DD-r2SCAN run on zincblende aluminum arsenide [No. 216], Cu dopant on an Al site, lowest-energy configuration for each charge state (remark: not checked against measurements) finished: relaxation volume (charge -1, Fermi level at the valence band top) = -3.1 Å³, relaxation volume (charge -1, Fermi level at the conduction band bottom) = -0.2 Å³, slope of the formation energy with tensile biaxial strain in the (001) plane (charge -1, Fermi level at the valence band top, minimum over orientations) = -46 meV/%, slope of the formation energy with tensile biaxial strain in the (001) plane (charge -1, Fermi level at the valence band top, maximum over orientations) = 46 meV/%, slope of the formation energy with tensile strain under uniaxial stress along [110] (charge -1, Fermi level at the valence band top, minimum over orientations) = -23 meV/%, slope of the formation energy with tensile strain under uniaxial stress along [110] (charge -1, Fermi level at the valence band top, maximum over orientations) = 23 meV/%
r²SCAN run on anatase (titanium dioxide), S in an interstitial position, ground-state configuration along the migration path (remark: not checked against measurements) finished: relaxation volume (charge +2, Fermi level at the valence band top) = 13.5 Å³, relaxation volume (charge +2, Fermi level at the conduction band bottom) = 12.4 Å³
PBEsol run on hexagonal lanthanum oxide, complex formed by a vacancy on the La sublattice and a Sc dopant on a La site, ground-state configuration along the migration path (remark: a rival form or path lies close; not checked against measurements) finished: relaxation volume (charge -3, Fermi level at the valence band top) = 1.2 Å³, relaxation volume (charge -3, Fermi level at the conduction band bottom) = 0.2 Å³
DD-r2SCAN run on wurtzite zinc oxide [No. 186], complex formed by a Na dopant on a Zn site and an In dopant on a Zn site, lowest-energy configuration for each charge state (remark: not checked against measurements) finished: relaxation volume (charge 0) = 11.2 Å³, slope of the formation energy with tensile biaxial strain in the (001) plane (charge 0) = -154 meV/%, slope of the formation energy with tensile strain under uniaxial stress along [100] (charge 0, minimum over orientations) = -43 meV/%, slope of the formation energy with tensile strain under uniaxial stress along [100] (charge 0, maximum over orientations) = -42 meV/%
HSE06 run on 4H-silicon carbide, complex formed by a C self-interstitial and a Mg dopant on a Si site, lowest-energy configuration for each charge state (remark: not checked against measurements) finished: relaxation volume (charge -2, Fermi level at the valence band top) = 18.2 Å³, relaxation volume (charge -2, Fermi level at the conduction band bottom) = 17.4 Å³, slope of the formation energy with tensile biaxial strain in the (001) plane (charge -2, Fermi level at the valence band top) = -436 meV/%, slope of the formation energy with tensile strain under uniaxial stress along [100] (charge -2, Fermi level at the valence band top, minimum over orientations) = -286 meV/%, slope of the formation energy with tensile strain under uniaxial stress along [100] (charge -2, Fermi level at the valence band top, maximum over orientations) = -116 meV/%
DD-r2SCAN run on ordered Hf₀.₅Zr₀.₅O₂ [No. 7], complex formed by H in an interstitial position and an Y dopant on a Zr site, ordered alloy, lowest-energy configuration for each charge state (remark: not checked against measurements) finished: relaxation volume (charge -2, Fermi level at the valence band top) = 9.3 Å³, relaxation volume (charge -2, Fermi level at the conduction band bottom) = 4.9 Å³, slope of the formation energy with tensile biaxial strain in the (001) plane (charge -2, Fermi level at the valence band top) = -78 meV/%, slope of the formation energy with tensile strain under uniaxial stress along [100] (charge -2, Fermi level at the valence band top) = 30 meV/%
DD-r2SCAN run on α-quartz silica, complex formed by a Sn dopant on a Si site and a Ga dopant on a Si site, lowest-energy configuration for each charge state (remark: not checked against measurements) finished: relaxation volume (charge 0) = 19.9 Å³
r²SCAN run on monoclinic zirconia, complex formed by a vacancy on the O sublattice and an Y dopant on a Zr site, lowest-energy configuration for each charge state (remark: not checked against measurements) finished: relaxation volume (charge -1, Fermi level at the valence band top) = 5.4 Å³, relaxation volume (charge -1, Fermi level at the conduction band bottom) = 5.3 Å³, slope of the formation energy with tensile biaxial strain in the (001) plane (charge -1, Fermi level at the valence band top) = -84 meV/%, slope of the formation energy with tensile strain under uniaxial stress along [100] (charge -1, Fermi level at the valence band top) = -57 meV/%
DD-r2SCAN run on wurtzite gallium nitride, complex formed by a Fe dopant on a Ga site and an As dopant on a N site, lowest-energy configuration for each charge state (remark: not checked against measurements) finished: relaxation volume (charge +1, Fermi level at the valence band top) = 15.8 Å³, relaxation volume (charge +1, Fermi level at the conduction band bottom) = 21.8 Å³, slope of the formation energy with tensile biaxial strain in the (001) plane (charge +1, Fermi level at the valence band top) = -452 meV/%, slope of the formation energy with tensile strain under uniaxial stress along [100] (charge +1, Fermi level at the valence band top) = -152 meV/%
r²SCAN run on face-centered cubic aluminum, Au–vacancy pair, ground-state configuration along the migration path (remark: a rival form or path lies close; the same calculation in PBEsol missed its lab check) finished: relaxation volume = -4.5 Å³
HSEsol run on tetragonal rutile tin dioxide, complex formed by a Nb dopant on a Sn site and an In dopant on a Sn site, lowest-energy configuration for each charge state (remark: not checked against measurements) finished: relaxation volume (charge 0) = 1.8 Å³, slope of the formation energy with tensile biaxial strain in the (001) plane (charge 0) = -41 meV/%, slope of the formation energy with tensile strain under uniaxial stress along [100] (charge 0) = -8 meV/%
r²SCAN run on tantalum disilicide [No. 180], C hopping between interstitial positions, rate-limiting transition state for 3D diffusion, C with 2 Si and 2 Ta neighbors (remark: rough, from a coarse k-mesh) finished: relaxation volume = 12.3 Å³
PBEsol run on cubic yttrium oxide, Ru in an interstitial position, ground-state configuration along the migration path (remark: not checked against measurements) finished: relaxation volume (charge +1, Fermi level at the valence band top) = 7.7 Å³, relaxation volume (charge +1, Fermi level at the conduction band bottom) = 11.7 Å³
r²SCAN run on zirconium disilicide [No. 63], one F atom captured by the Si monovacancy, most favorable of the nonequivalent Si sites, F surrounded by 2 Zr and 3 Si atoms (remark: rough, from a coarse k-mesh) finished: relaxation volume = -1.2 Å³
HSE06 run on zinc-blende ZnS [F-43m], Cr on Zn's site, in its lowest form at each charge (remark: not checked against measurements) finished: relaxation volume (charge +1, Fermi level at the valence band top) = 3.6 Å³, relaxation volume (charge +1, Fermi level at the conduction band bottom) = 13.7 Å³, slope of the formation energy with tensile biaxial strain in the (001) plane (charge +1, Fermi level at the valence band top, minimum over orientations) = -42 meV/%, slope of the formation energy with tensile biaxial strain in the (001) plane (charge +1, Fermi level at the valence band top, maximum over orientations) = 0 meV/%, slope of the formation energy with tensile strain under uniaxial stress along [110] (charge +1, Fermi level at the valence band top, minimum over orientations) = -43 meV/%, slope of the formation energy with tensile strain under uniaxial stress along [110] (charge +1, Fermi level at the valence band top, maximum over orientations) = 0 meV/%
r²SCAN run on rutile GeO2 [P42/mnm], Ga on Ge's site next to a vacancy of O, in its lowest form at each charge (remark: not checked against measurements) finished: relaxation volume (charge -1, Fermi level at the valence band top) = 4.1 Å³, relaxation volume (charge -1, Fermi level at the conduction band bottom) = -4.2 Å³, slope of the formation energy with tensile biaxial strain in the (001) plane (charge -1, Fermi level at the valence band top) = -143 meV/%, slope of the formation energy with tensile strain under uniaxial stress along [100] (charge -1, Fermi level at the valence band top) = -38 meV/%
DD-r2SCAN run on rhombohedral lanthanum aluminate [No. 167], Co dopant on an Al site, lowest-energy configuration for each charge state (remark: rough, as the host's stress is far from linear; not checked against measurements) finished: relaxation volume (charge 0) = 0.7 Å³, slope of the formation energy with tensile biaxial strain in the (001) plane (charge 0) = -21 meV/%, slope of the formation energy with tensile strain under uniaxial stress along [100] (charge 0) = -5 meV/%
r²SCAN run on niobium disilicide [No. 180], P on Si's site near Si on Nb's site (remark: another form has nearly the same energy) finished: relaxation volume (243-site supercell) = 0.6 Å³, distance from the defect atom to the nearest Nb atom = 2.54 Å, Bader charge of the P defect atom = -0.92 e
HSEsol run on zinc telluride [No. 216], vacancy on the Zn sublattice, lowest-energy configuration for each charge state (remark: the spin is unsure; not checked against measurements) finished: relaxation volume (charge 0) = -2.7 Å³, slope of the formation energy with tensile biaxial strain in the (001) plane (charge 0, minimum over orientations) = -23 meV/%, slope of the formation energy with tensile biaxial strain in the (001) plane (charge 0, maximum over orientations) = 70 meV/%, slope of the formation energy with tensile strain under uniaxial stress along [110] (charge 0, minimum over orientations) = -11 meV/%, slope of the formation energy with tensile strain under uniaxial stress along [110] (charge 0, maximum over orientations) = 64 meV/%
HSE06 run on MgO [Fm-3m], Na on Mg's site next to Ti on Mg's site, in its lowest form at each charge (remark: not checked against measurements) finished: relaxation volume (charge -1, Fermi level at the valence band top) = 9.1 Å³, relaxation volume (charge -1, Fermi level at the conduction band bottom) = -1.2 Å³
DD-r2SCAN run on diamond-cubic Ge [Fd-3m], N on Ge's site next to a vacancy of Ge, in its lowest form at each charge finished: relaxation volume (charge 0) = -32.9 Å³, slope of the formation energy with tensile biaxial strain in the (001) plane (charge 0, minimum over orientations) = 169 meV/%, slope of the formation energy with tensile biaxial strain in the (001) plane (charge 0, maximum over orientations) = 255 meV/%, slope of the formation energy with tensile strain under uniaxial stress along [110] (charge 0, minimum over orientations) = 8 meV/%, slope of the formation energy with tensile strain under uniaxial stress along [110] (charge 0, maximum over orientations) = 242 meV/%
DD-r2SCAN run on zinc-blende GaP [F-43m], Ru on Ga's site, in its lowest form at each charge (remark: not checked against measurements) finished: relaxation volume (charge +1, Fermi level at the valence band top) = -3.2 Å³, relaxation volume (charge +1, Fermi level at the conduction band bottom) = -6.0 Å³, slope of the formation energy with tensile biaxial strain in the (001) plane (charge +1, Fermi level at the valence band top) = 21 meV/%, slope of the formation energy with tensile strain under uniaxial stress along [110] (charge +1, Fermi level at the valence band top) = 10 meV/%
r²SCAN run on diamond cubic Si [Fd-3m], Sn on Si's site next to Zn on Si's site, in its lowest form at each charge (remark: the spin is unsure) finished: relaxation volume (charge 0) = 12.1 Å³, slope of the formation energy with tensile biaxial strain in the (001) plane (charge 0) = -92 meV/%, slope of the formation energy with tensile strain under uniaxial stress along [110] (charge 0, minimum over orientations) = -100 meV/%, slope of the formation energy with tensile strain under uniaxial stress along [110] (charge 0, maximum over orientations) = 14 meV/%
DD-r2SCAN run on alpha-Al2O3 [R-3c], F on O's site next to Zr on Al's site, in its lowest form at each charge (remark: the spin is unsure; not checked against measurements) finished: relaxation volume (charge 0) = 16.1 Å³, slope of the formation energy with tensile biaxial strain in the (001) plane (charge 0) = -327 meV/%, slope of the formation energy with tensile strain under uniaxial stress along [100] (charge 0, minimum over orientations) = -200 meV/%, slope of the formation energy with tensile strain under uniaxial stress along [100] (charge 0, maximum over orientations) = -73 meV/%